r2SCAN meta-GGA predicts that a (151) slab of Mn3Al2Ge (Cmmm, #65) has a surface energy of 1.4 J m-2.
r2SCAN+rVV10 gives a (100) slab of pyrite-type MgTe2 a surface energy of 0.4 J m-2.
r2SCAN meta-GGA gives the (211) surface of La12Ni6Te (Im-3) (no spin) a surface energy of 0.8 J m-2.
r2SCAN meta-GGA gives a (110) slab of Sm3Au3Bi4 (I-43d, #220) a surface energy of 0.9 J m-2.
r2SCAN meta-GGA gives a (001) slab of FeCoB (Fmmm, #69) a surface energy of 3.2 J m-2.
r2SCAN meta-GGA gives a (013) slab of YCoNi (Imma, #74) a surface energy of 1.6 J m-2.
r2SCAN meta-GGA gives the (11-20) surface of ZrTi3 (P63/mmc) a surface energy of 2.0 J m-2.
r2SCAN meta-GGA predicts that a (100) slab of TiIrSi (Pnma, #62) has a surface energy of 2.4 J m-2.
r2SCAN meta-GGA gives the (10-10) surface of TiMnFe4 (P-3m1) a surface energy of 2.4 J m-2.
r2SCAN meta-GGA predicts that the (110) surface of Co21Ge2B6 (Fm-3m) has a surface energy of 2.5 J m-2.
r2SCAN meta-GGA gives the (010) surface of Ca2AlVO5 (Ima2) a surface energy of 1.5 J m-2.
r2SCAN meta-GGA predicts that a (011) slab of MgCrO4 (Cmcm, #63) (no spin) has a surface energy of 0.6 J m-2.
r2SCAN+rVV10 gives a (021) slab of POBr3 (Pnma, #62) a surface energy of 0.1 J m-2.
r2SCAN meta-GGA predicts that a (101) slab of ordered Hf0.5Ti0.5Ru (P4/mmm, #123) has a surface energy of 2.8 J m-2.
r2SCAN meta-GGA predicts that the (11-20) surface of GaAlN2 (P3m1) has a surface energy of 2.2 J m-2.
r2SCAN+rVV10 predicts that a (40-1) slab of SeI3 (C2/m, #12) has a surface energy of 0.2 J m-2.